Calculated properties

HSE06 predicts that a B-on-Al substitution next to a Si-on-Al substitution (BAl–SiAl) in AlN (charge 0, spin 1/2, about C1 symmetry, nucleus: Al with 4 N at 1.88 to 1.94 Å and 1 B at 2.46 Å, 2.46 Å from the atom with the most spin) has a ²⁷Al C_Q of -2.09 MHz, an asymmetry parameter η of 0.23, a net unpaired spin inside the atomic Voronoi polyhedron of 0.072 electrons, a net s-electron spin within the atom's projector augmented-wave sphere of -0.001 electrons, a PAW-sphere p spin population of the atom of 0.011 electrons and an integrated d spin density inside the atomic PAW sphere of 0.015 electrons.
HSE06 predicts that a Hf-on-Al substitution next to a missing O atom (HfAl–VO) in α-Al2O3 (charge -2, spin 1/2, about C1 symmetry, nucleus: Al with 3 O at 1.92 to 2.08 Å, 2.63 Å from the atom with the most spin) has a ²⁷Al C_Q of -12.8 MHz, an asymmetry parameter η of 0.31, a net unpaired spin inside the atomic Voronoi polyhedron of 0.158 electrons, a net s-electron spin within the atom's projector augmented-wave sphere of 0.031 electrons, a PAW-sphere p spin population of the atom of 0.025 electrons and an integrated d spin density inside the atomic PAW sphere of 0.010 electrons.